Calculated properties

Within DD-PBE0 + transition-state theory with r2SCAN prefactors, V_O defect in amorphous In-Ga-Zn oxide, In/Ga/Zn = 3/1/1 (168-atom sample no. 6) (remark: a learned potential made the glass; not checked against measurements) is found to have a log₁₀(D / cm² s⁻¹) in charge state +2 at 100 °C of -23.0 and a log₁₀(D / cm² s⁻¹) in charge state +2 at 200 °C of -18.0.

the reaction RhCp(CO)2* → Rh(cyclo[CCHCHCHCH])(CO)2* + H* on Rh(211) precovered with 7.9 O per nm² (1.78 nm² cell) was studied in r2SCAN+rVV10//rev-vdW-DF2 (remark: the same calculation in rev-vdW-DF2 missed its lab check on clean surfaces' barriers; the layer rearranges into a higher form than its reference, and a lower one may exist; the slab's lower magnetic state isn't used), where its transition-state energy relative to the gas-phase reactant equals -1.95 eV.

the CH3CH(CH3)OH* → CH3C(CH3)OH* + H* step on Mo(110) with a PhCH3 precoverage of 1.1 nm⁻² (1.75 nm² cell) was studied in rev-vdW-DF2 (remark: this method missed its lab check on clean surfaces' barriers; any barrier to entering the layer is left out), where its transition-state energy relative to the gas-phase reactant equals -0.05 eV.

Tantalum at the germanium position in ordered GeSe0.75S0.25 (P-1, triclinic) (an ordered alloy, on the 2i site with 1 S + 2 Se neighbours at a mean 2.53 Å, with the pure elements as reservoirs) was studied in DFT-HSE06 (remark: a hybrid suits this metal reservoir poorly; not checked against measurements), where its midgap formation energy equals 0.61 eV, its thermodynamically stable charge state at E_F = E_VBM + E_g/2 equals 0.00 e, its defect formation energy ΔH_D,q (q = +3, E_F = E_V) equals -0.58 eV, its defect formation energy ΔH_D,q (q = +2, E_F = E_V) equals -0.49 eV, its defect formation energy ΔH_D,q (q = +1, E_F = E_V) equals -0.12 eV and its defect formation energy ΔH_D,q (q = 0, E_F = E_V) equals 0.61 eV.

Within rev-vdW-DF2, CH3 adsorbed on Cl-precovered (8.6 nm⁻²) Al-terminated Al3Ta(110) (1.4 nm² cell) (remark: the surface itself rearranges; the layer rearranges into a lower form than its reference; may include a further rebuilding of the surface) is found to have a Bader net charge Q_ads of -0.80 e, a work-function difference between the surface with and without the adsorbate of 0.04 eV and a harmonic ν_max of the adsorbate of 3031 cm-1.

An ordered monolayer of the amine C8H19N (R-NH2 → RNH2*, R = octyl) on bare Ti(0001) substrate (3.85 molecules per nm², 2 per cell) was studied in BEEF-vdW on rev-vdW-DF2 geometries (remark: this kind of calculation missed its lab check; r2SCAN+rVV10's magnetism here may be an artefact; such changes were mostly too negative; without spin, though the layer may be magnetic), where its work function shift ΔΦ on coating equals -2.38 eV.

HfS2 (P-3m1, trigonal) (1T polytype, in shear on (0001) along [-1100], other stresses relaxed) was studied in optB88-vdW (remark: the indices depend on the axes' setting, which may be turned 180° about c from the usual one), where its true shear stress at a shear strain of 17.5% equals 0.75 GPa.

Within ωB97X-D3(BJ), the first-order saddle point on the gas-phase ligand-exchange pathway from ReCl5 + SiH2Cl2 to ReHCl4 + SiHCl3 (triplet path) is found to have a length of the forming Si–Cl bond of 2.27 Å and a Mayer bond order (MBO) of the Si–Cl bond being formed of 0.75.

a regular Ge-Ge bond near the interface of GeO2 on Ge(001) (1.1 Å into the Ge from interface 1, total charge 0, reaction: Ge-Ge + HCl → Ge-Cl + H-Ge) was studied in r2SCAN+rVV10 (remark: one path at one site in one model; may include a change elsewhere in the stack; an end point may not be fully relaxed; not checked against measurements), where its ΔE‡ (forward) equals 1.82 eV.

Within rev-vdW-DF2, SiH3N(C(CH3)(NCH(CH3)2))(CH(CH3)2) adsorbed on Ni/Si-terminated NiSi(010) (axes b < a < c) (remark: a lower, chelated state may have been missed) is found to have a minimum adsorbate–surface C–Si distance of 2.08 Å, a minimum adsorbate–surface N–Si distance of 1.75 Å, a minimum adsorbate–surface Si–Ni distance of 2.27 Å, a minimum adsorbate–surface H–Ni distance of 1.57 Å, a max. C-C bond length (adsorbate) of 1.54 Å and a maximum C-N bond length within the adsorbate of 1.49 Å.

Within DFT-r2SCAN, an unsupported (10-11) film with a thickness of 1.07 nm, made of VSi2 (P6222, hexagonal) (23 atomic layers, both faces Si-terminated and cut 0.60 Å above the next Si layer) (remark: this method missed its lab check on elements' work functions; magnetic here, unlike the bulk, perhaps spuriously) is found to have a work function Φ of 5.11 eV.

the gas-phase protolysis Ru(CH3)Cp(CO)2 + N2H4 → Ru(NH2NH)(CH3)(CO)2 + CpH was studied in r2SCAN-D4//ωB97X-D3(BJ) (remark: the same calculation in ωB97M-V missed its lab check on transition metals' reaction enthalpies), where its molar reaction enthalpy Δ_rH at T = 298 K equals 121.7 kJ/mol.

Within DFT-PBEsol, a 3-atom Co cluster on clean cubic bixbyite (Ia-3) In2O3(111) (lowest form found, including any reaction with the surface) (remark: the same calculation in r2SCAN+rVV10 missed its lab check; it reacts with the surface, and a lower structure may well be missing; its magnetic state differs between methods) is found to have a binding energy per atom relative to isolated adatoms (positive = bound) of 0.43 eV, an excess energy per atom relative to the bulk metal of 1.17 eV and an E_b/n relative to isolated gas-phase atoms (positive = bound) of 4.65 eV.

Within PBEsol on HSE06 geometries, mercury on a lattice site in diamond (C) (charge +1, spin 3/2, about Td symmetry, nucleus: Hg with 4 C at 1.94 Å, part of the defect, 1.94 Å from the atom with the most spin) (remark: the isotropic part lacks core polarization) is found to have an isotropic ¹⁹⁹Hg hyperfine coupling a of -523 MHz and an anisotropic ¹⁹⁹Hg hyperfine constant b (A∥ = a + 2b) of 0.00 MHz.

Within transition-state theory on r2SCAN+rVV10, the reaction Ge-Ge + CH3OH → Ge-OCH3 + H-Ge of one molecule with one Ge-Ge bond in amorphous GeSe (at one 2.6 Å bond picked as typical, with the attacked Ge bonded to 3 Se and 1 Ge, and the leaving Ge to 2 Se and 1 Ge at angles of 94° and 103° to the bond) (remark: not checked against measurements; a learned potential made the glass; the attacked bond doesn't fully break; no tunnelling or back reaction) is found to have a log10 of the pre-exponential factor in s⁻¹ at 25 °C, including the zero-point contribution of 14.8, a decadic logarithm of the rate coefficient in s⁻¹ for a molecule in the site neighbouring the bond at 400 °C of -1.7, a log10 of the reaction rate per bond in s⁻¹ at 400 °C, in equilibrium with the gas at 1 bar of -11.8, a log10 of the pre-exponential factor in s⁻¹ at 400 °C, including the zero-point contribution of 13.2, a decadic logarithm of the rate coefficient in s⁻¹ for a molecule in the site neighbouring the bond at 900 °C of 4.2 and a log10 of the reaction rate per bond in s⁻¹ at 900 °C, in equilibrium with the gas at 1 bar of -5.0.

The band of the Si-O stretch of OH bonded to Si (mixed with the motion of the slab's own bonds; 3 modes per cell) at the reacting site after the step O-H* + SiMe3(NMe2) → O-SiMe3* + HNMe2 on α-cristobalite SiO2(101) with 4.9 single silanols per nm² (1.6 nm² cell) was studied in HSE06-D3(BJ) (remark: the product may have lower forms), where its mean internuclear distance r of the bonds taking part in the stretch equals 1.621 Å.

Within RPBE//r2SCAN+rVV10, the reaction NH2(surface) + 1/2 F2(g) → F(surface) + 1/2 N2(g) + H2(g) on β-Si3N4(10-10) (4.5 NH2/nm², 4.5 NH/nm²) after F substitution of 1.5 NH2/nm² (1.32 nm² cell) (remark: not checked against measurements) is found to have a mean energy change of the reaction on going from zero to this coverage of -3.09 eV.

Within DFT-HSE06, Mg-doped, O-deficient Pca2_1 Hf0.5Zr0.5O2 with Mg on 3.12% of cation sites and O vacancies on 1.56% (charge-compensating) plus 1.56% (uncompensated) of the O sites (stress-free, one quasi-random Zr16Hf15MgO62 cell) (remark: not checked against measurements) is found to have a bulk modulus (Voigt–Reuss–Hill average) of 194 GPa and a polycrystalline shear modulus in the Hill approximation of 101 GPa.

The reaction Mg-O + HCl → Mg-Cl + H-O of one molecule with one Mg-O bond in non-crystalline MgSiO3 (at one 2.1 Å bond picked as typical, with the attacked Mg bonded to 5 O, and the leaving O to 1 Si and 3 Mg at angles of 89°, 94° and 141° to the bond) was studied in PBE0-D3(BJ) on r2SCAN+rVV10 geometries (remark: a learned potential made the glass), where its computed E_g(Γ) before the molecule arrives equals 6.18 eV.

an oxygen vacancy (V_O) in the vicinity of the β-Ga2O3(-201)/amorphous Al2O3 interface (1.0 Å into the amorphous Al2O3 from interface 2, total charge 0, reaction: the O vacancy + H2 → 2 H on its cations) was studied in r2SCAN+rVV10 (remark: one path at one site in one model; not checked against measurements), where its formation energy of the initial state from the neutral site and gas-phase H2 equals 0.29 eV, its transition-state energy relative to the isolated neutral site and gas-phase H2 equals 1.20 eV and its final-state energy, E_FS, with the bare neutral site and H2 in the gas phase as the energy zero equals -1.56 eV.

Within rev-vdW-DF2 on r2SCAN+rVV10 geometries, the reaction Si-Si + H2 → Si-H + H-Si of one molecule with one Si-Si bond in silicon-rich hydrogenated amorphous silicon nitride (SiN:H) with 13% H (modelled as Si52N56H16) (at one 2.37 Å bond picked as typical, with the attacked Si bonded to 1 H, 2 N and 1 Si, and the leaving Si to 2 N and 2 Si at angles of 105°, 115° and 124° to the bond) (remark: barely checked against measurements; the glass is a bond-switching model; other bonds change too; probably about 0.2 eV too low, to judge by coupled cluster on molecules; the highest of 2 saddles; a higher saddle may lie on the way) is found to have an energy of the activated complex relative to the free gas and the bare glass of 2.17 eV and an E_a (from the molecule's lowest state next to the bond) of 0.50 eV.

The vacancy-carbon pair (V(Al)–C(N)) in 2H-AlN (net spin 1 μB at charge +3 and 0 μB at charge +2) was studied in DFT-r2SCAN (remark: it has rearranged away from the named sites; the same atoms are lower as another defect; an unsure charge correction; this method missed its lab check), where its trap level E_t − E_v (2+/3+) equals 0.44 eV and its trap depth E_c − E_t (2+/3+) equals 4.46 eV.

Within DFT-HSE06, H interstitial near the HfO2–Ge(001) interface (3.8 Å into the amorphous HfO2 from interface 1, the upper (001) face of Ge against HfO2, bonded to 1 O at charge +1, bonded to 3 Hf at charge -1) (remark: one site in one model; its rebonding leaves an atom further out short of a bond; this method missed its lab check) is found to have an a_iso (73Ge, atom with the most spin, q = 0) of -138.3 MHz.

an O vacancy with added 2 F near the interface of SiO2 on the polar faces of 4H-SiC (0.7 Å into the amorphous SiO2 from interface 2, the C face, (000-1), of 4H-SiC against SiO2) was studied in DFT-r2SCAN (remark: one site in one model; not checked against measurements), where its passivation reaction energy E_r w.r.t. F2 molecules, with the Fermi energy at the centre of the 4H-SiC band gap (negative values exothermic) equals -7.18 eV and its passivation reaction energy (negative if exothermic) from 2 HF, releasing H2 (Fermi level at mid-gap of 4H-SiC) equals -1.55 eV.

the reaction Hf(N(CH3)2)3(Cp)* + H* → Hf(N(CH3)2)3* + CpH* on Si-terminated HfSi(210) (axes b < c < a) was studied in harmonic transition-state theory on RPBE//rev-vdW-DF2 (remark: the path may rise further; only an estimate, as no saddle converged), where its base-10 logarithm of the per-site forward rate constant in s⁻¹ at 200 °C and unit coverages equals 5.8, its base-10 logarithm of the per-site forward rate constant in s⁻¹ at 300 °C and unit coverages equals 6.9, its base-10 logarithm of the per-site forward rate constant in s⁻¹ at 400 °C and unit coverages equals 7.7 and its log10 of the reverse rate coefficient in s⁻¹ per surface site at 300 °C, for unit coverages of the reacting species equals 3.3.

Within HSE06 on r2SCAN geometries, an O atom (bonded to 4 Zn; 3.30 Å from the defect) at interstitial H (charge -1; as H on metal; nearest metals Ga at 1.6 Å, Ga at 2.5 Å, Zn at 2.7 Å, Ga at 2.8 Å and Zn at 3.0 Å) in amorphous gallium zinc oxide with an atomic Ga:Zn ratio of 1:1 (remark: such values missed their lab check; a learned potential made the glass; usually not the lowest form at this charge; includes a lasting rearrangement of the glass) is found to have a ¹⁷O quadrupole coupling C_Q (eQV_zz/h) of 1.76 MHz.

Within r2SCAN with semicore states, a Zn atom (bonded to 4 O at 1.95 to 2.03 Å) (the higher in coupling of 2 such) in amorphous indium zinc oxide with an atomic In:Zn ratio of 1:5 (defect-free, quenched sample 4) (remark: such values missed their lab check; a learned potential made the glass) is found to have a ⁶⁷Zn NQCC (C_Q) of 14.2 MHz.

gaseous Hf(NH2)F3 was studied in ωB97X-D3(BJ), where its magnitude of the dipole moment equals 2.46 D.

a shorted FeCAP made of (001)-oriented Pca21 ZrO2 and (111)-oriented, titanium-terminated TiN electrodes (8 cation planes thick, rock-salt TiN strained to fit the film, abrupt single-domain model, polarization counted from cubic fluorite, with 1/2 N added for each outermost cation at its top interface, polarized toward the top interface) was studied in LDA on r2SCAN+rVV10 geometries (remark: not checked against measurements), where its out-of-plane electric field E_z inside the film (negative if antiparallel to P) equals -2.1 MV/cm.

The yttrium-fluorine pair (Y(Hf)–F(O)) in hafnon (HfSiO4) (charge +1, spin 1/2, about Cs symmetry, nucleus: O with 1 Si at 1.69 Å, 1 Hf at 2.27 Å and 1 Y at 2.45 Å, with the most spin) was studied in DD-PBE0 on HSE06 geometries, where its a_iso(¹⁷O) equals -47.4 MHz, its anisotropic part b of the ¹⁷O hyperfine interaction (A∥ = a_iso + 2b) equals -114 MHz, its ¹⁷O C_Q equals -12.5 MHz and its spin density integrated over the atom's Voronoi cell equals 0.745 electrons.

Mo migration by the vacancy mechanism in TaB2 (P6/mmm) (on Ta's site, paired with a vacancy of Ta) was studied in optB86b-vdW on r2SCAN geometries (remark: not checked against measurements), where its vacancy–solute binding energy, positive for attraction equals 0.05 eV.

a single Ge atom adsorbed on a suspended 2H-MoSe2 monolayer was studied in r2SCAN+rVV10 (remark: not checked against measurements), where its binding energy of the free neutral atom to the sheet (positive if bound) equals 1.24 eV.